Calculated properties

compound; system; method; remark; result
(2×2)-O_hcp/Ru(0001) at θ_O = 0.25; "C atom (bonded to O and Co, and to 3 Ru of the surface; one of 3 alike) of intact adsorbed Co(CO)3(NO), surface concentration Γ = 0.99 nm⁻²"; RPBE ΔSCF on r2SCAN+rVV10 geometries; its lab check passed, but had no case like this; C 1s binding energy (referenced to the Fermi level, calibrated to one measured line) 285.40 eV
hydroxylated α-Al2O3(0001), with 15.3 bridging OH per nm²; "C atom (in a molecule with no bond to the surface; bonded to 3 C and Ru; one of 3 alike) of intact adsorbed (2,4-dimethylpentadienyl)(ethylcyclopentadienyl)ruthenium, coverage 0.73 per nm²"; PBEsol ΔSCF on r2SCAN+rVV10 geometries; its lab check passed, but had no case like this; C 1s core ionization energy (relative to the vacuum level of the surface with no adsorbate, calibrated using one experimental peak) 289.51 eV